* gaseous AlO(OH), name: hydroxooxoaluminium: binary-encounter-Bethe (BEB) theory on G0W0 levels//ωB97X-D3(BJ) (remark: this method missed its lab check) peak value of the total electron ionisation cross-section Q_ion 6.89 Å²